Simulation summary

crystal & space group & case & method & remark & result \\
\hline
orthorhombic Ti4CN & Cmmm, no. 65 & - & LAK & - & electronic density of states near the Fermi level (within about 0.4 eV) 0.499 states/eV per atom \\
sudovikovite (PtSe2) & - & - & rVV10 & - & electronic density of states near the Fermi level (within about 0.4 eV) 0.303 states/eV per atom; highest phonon frequency at q = 0 for the cell used in the calculation 206.1 1/cm \\
TiAl3 & I4/mmm & on the lattice of CrAl3 & r²SCAN-L & - & electronic density of states near the Fermi level (within about 0.4 eV) 0.499 states/eV per atom \\
Zr2HfNbSe8 & C2/m & +2% biaxial strain in the (100) plane & r²SCAN+rVV10 & - & electronic density of states near the Fermi level (within about 0.4 eV) 0.352 states/eV per atom; strain energy 5.169 meV atom⁻¹; mean in-plane stress (negative in compression) 1.613 GPa \\
monoclinic YLa3GePTe2 & Pm, no. 6 & - & r2SCAN & - & electronic density of states near the Fermi level (within about 0.4 eV) 0.317 states/eV per atom; highest phonon frequency at q = 0 for the cell used in the calculation 249.7 1/cm; mixing energy relative to La4GePTe2 and Y4GePTe2 in the P2/m structure 19.23 meV atom⁻¹ \\
orthorhombic Al9HfTa2 & Fmmm, no. 69 & - & PBEsol & - & electronic density of states near the Fermi level (within about 0.4 eV) 0.242 states/eV per atom; G_Hill 102.8 GPa; polycrystalline Young's modulus (Hill) 243.8 GPa; Poisson's ratio from the Hill-averaged bulk and shear moduli 0.186; longitudinal sound speed in the polycrystalline material 6.272 km s⁻¹; aggregate shear-wave velocity VS 3.894 km s⁻¹ \\
orthorhombic Ga3Ag4Y2Si & Amm2, no. 38 & - & PBEsol & - & electronic density of states near the Fermi level (within about 0.4 eV) 0.405 states/eV per atom; highest phonon frequency at q = 0 for the cell used in the calculation 376.0 1/cm; mixing energy relative to YAg2Si2 and YAg2Ga2 in the I4/mmm structure -6.670 meV atom⁻¹ \\
Co2Ir2Ni & Cm & - & r²SCAN+rVV10 & - & electronic density of states near the Fermi level (within about 0.4 eV) 1.014 states/eV per atom; spin polarization near the Fermi level -22.64 %; max. atomic spin moment ms 2.074 μB \\
tetragonal Ga5InSc4La2 & I4/mmm, no. 139 & - & WC & - & electronic density of states near the Fermi level (within about 0.4 eV) 0.632 states/eV per atom \\
CaCdSi & P4/nmm & - & r²SCAN+D3(BJ)-ATM & - & electronic density of states near the Fermi level (within about 0.4 eV) 0.188 states/eV per atom \\
rhombohedral Pd6InCd2MgSi2 & R3m, no. 160 & - & mBEEF & - & electronic density of states near the Fermi level (within about 0.4 eV) 0.341 states/eV per atom \\
monoclinic GaAlTi10 & C2/m, no. 12 & - & r2SCAN & - & electronic density of states near the Fermi level (within about 0.4 eV) 1.180 states/eV per atom; highest phonon frequency at q = 0 for the cell used in the calculation 306.4 1/cm; mixing energy relative to Ti5Al and Ti5Ga in the Cmmm structure 0.905 meV atom⁻¹ \\
monoclinic Ir2CoV3 & C2/m, no. 12 & - & r²SCAN+rVV10 & - & electronic density of states near the Fermi level (within about 0.4 eV) 1.062 states/eV per atom \\
monoclinic Fe2MgO3 & C2/m, no. 12 & pressure: 4.5 GPa & optB88-vdW & not the ground state & electronic density of states near the Fermi level (within about 0.4 eV) 0.651 states/eV per atom; max. atomic spin moment ms 3.385 μB \\
tetragonal Al2NiPtIr2 & P4mm, no. 99 & - & HSE06 & - & electronic density of states near the Fermi level (within about 0.4 eV) 0.426 states/eV per atom \\
orthorhombic Ge & Cmcm, no. 63 & - & GFN1-xTB (tight binding) & - & electronic density of states near the Fermi level (within about 0.4 eV) 0.092 states/eV per atom; highest phonon frequency at q = 0 for the cell used in the calculation 232.6 1/cm \\
cubic Ru3CuSc4 & Im-3m, no. 229 & - & PBEsol & - & electronic density of states near the Fermi level (within about 0.4 eV) 0.584 states/eV per atom; G_Hill 59.43 GPa; polycrystalline Young's modulus (Hill) 156.6 GPa; highest phonon frequency at q = 0 for the cell used in the calculation 271.5 1/cm; mixing energy relative to ScRu and ScCu in the Pm-3m structure -50.68 meV atom⁻¹; Poisson's ratio from the Hill-averaged bulk and shear moduli 0.317 \\
trigonal V2TiZr3C6 & P3m1, no. 156 & - & PBEsol & - & electronic density of states near the Fermi level (within about 0.4 eV) 0.357 states/eV per atom; G_Hill 172.7 GPa; polycrystalline Young's modulus (Hill) 424.8 GPa; elastic stiffness coefficient c11 478.4 GPa; elastic stiffness coefficient c12 141.9 GPa; elastic stiffness coefficient c13 162.0 GPa \\
SrCo3AlGa & P63/mmc & - & PBEsol+SOC & - & electronic density of states near the Fermi level (within about 0.4 eV) 1.199 states/eV per atom; max. atomic spin moment ms 0.793 μB; maximum absolute site-resolved orbital moment m_orb 0.090 μB \\
trigonal Sn2Ti3S5Se5 & P3m1, no. 156 & - & LDA & - & electronic density of states near the Fermi level (within about 0.4 eV) 0.303 states/eV per atom \\
Sc3Ni2Zn & P4/mmm & - & r2SCAN & - & electronic density of states near the Fermi level (within about 0.4 eV) 0.648 states/eV per atom; highest phonon frequency at q = 0 for the cell used in the calculation 264.3 1/cm \\
HfRu2TiO8 & Cmm2 & - & HLE17 & - & electronic density of states near the Fermi level (within about 0.4 eV) 0.500 states/eV per atom \\
monoclinic ZnBa2 & C2/m, no. 12 & - & r²SCAN+D3(BJ) & - & electronic density of states near the Fermi level (within about 0.4 eV) 0.920 states/eV per atom \\
tetragonal PdPt2Sc & P4/mmm, no. 123 & - & r²SCAN+SOC & - & electronic density of states near the Fermi level (within about 0.4 eV) 0.674 states/eV per atom \\